First-principles data

| compound | system | theory | remark | onset of the O K-edge absorption (where the cross-section reaches 0.25 Mb) [eV] | centroid of the O K-edge absorption (over 528 to 548 eV) [eV] | peak energy of the O K-edge absorption (1st of 2 peaks) [eV] | peak energy of the O K-edge absorption (2nd of 2 peaks) [eV] |
|---|---|---|---|---|---|---|---|
| amorphous InGaZnO4 of low density (4.75 g/cm³) | O atom (of a hydroxyl; neighbours Zn at 2.05 Å (which has 5 O), In at 2.21 Å (5 O), In at 2.37 Å (6 O); H at 0.981 Å; 0.98 Å from the defect) at interstitial H (charge +1; as a hydroxyl; nearest metals In at 2.6 Å, In at 2.6 Å, Zn at 2.8 Å, In at 2.8 Å and Zn at 3.0 Å), 1 eV broadening, energy scale calibrated to ZnO's measured peak | LAK with a full core hole on r2SCAN geometries | such values missed their lab check; a learned potential made the glass | 533.23 | 539.17 | 536.3 | 546.2 |